Task: estimate the HSE result for AgTaF6 (silver hexafluorotantalate) [Ia-3].
Answer: calculated band gap 5.36 eV